{"compound": "ordered GeSe0.5S0.5", "space_group": "Pmc21, No. 26", "method": "r2SCAN+D4", "exfoliation energy [meV/Å²]": 27.1, "exfoliation energy without the dispersion term [meV/Å²]": 13.29}
{"compound": "antimony oxysulfide", "space_group": "P4/nmm, No. 129", "method": "r2SCAN+rVV10", "exfoliation energy [meV/Å²]": 31.6, "depth of a free layer's highest filled level below the vacuum's [eV]": 4.553, "net moment of a free layer [μB per nm²]": 0, "calculated excess of a free layer's least direct gap over its band gap [eV]": 0.07, "calculated excess of a free layer's band gap over the crystal's [eV]": 0.09}
{"compound": "1T-titanium diselenide", "space_group": "P-3m1, No. 164", "method": "r2SCAN+rVV10", "exfoliation energy [meV/Å²]": 21.77, "exfoliation energy without the dispersion term [meV/Å²]": 5.3}
{"compound": "V2O2(OH)3", "space_group": "Cm, No. 8", "method": "r2SCAN+D4", "exfoliation energy [meV/Å²]": 72.8}
{"compound": "copper iodide (CuI3)", "space_group": "P2/c, No. 13", "method": "r2SCAN+rVV10", "exfoliation energy [meV/Å²]": 15.3}
{"compound": "bismuth indium telluride (Bi2In2Te5)", "space_group": "P-3m1, No. 164", "method": "vdW-DF-cx", "exfoliation energy [meV/Å²]": 26.6, "depth of a free layer's highest filled level below the vacuum's [eV]": 4.664, "net moment of a free layer [μB per nm²]": 0, "calculated excess of a free layer's band gap over the crystal's [eV]": 0.00, "step in the vacuum level across a free layer [eV]": 0.00}
{"compound": "chromium tantalum sulfide (CrTa2S6)", "space_group": "C2/m, No. 12", "method": "r2SCAN+rVV10", "exfoliation energy [meV/Å²]": 21.89}
{"compound": "boron nitride", "space_group": "Fmm2, No. 42", "method": "r2SCAN+D4", "exfoliation energy [meV/Å²]": 20.41}